Crystal, System, Theory, Remark, Result
AlF3, "struck F lattice atom, α-AlF3, 2 Al neighbours, 176-atom supercell at 0 K, PKA direction ≈3° from [10-10], 49° from the closest bond direction, impact parameter 0.3 Å with the F atom 5.0 Å ahead", r²SCAN molecular dynamics, -, highest kinetic energy reached by any atom except the primary knock-on atom after a recoil of 29.7 eV 11.7 eV
clean Ru(0001) surface, "O atom (bonded to C, and to Ru of the surface; one of 3 alike) of intact adsorbed Cr(CO)6, adsorbed at a surface density of 0.99 × 10¹⁴ per cm²", RPBE ΔSCF on r²SCAN+rVV10 geometries, "not checked against measurements; at best metastable, as a reacted form is lower", O 1s binding energy shift relative to O bonded to C in gas-phase Cr(CO)6 (work function of the adsorbate-free surface added) -3.97 eV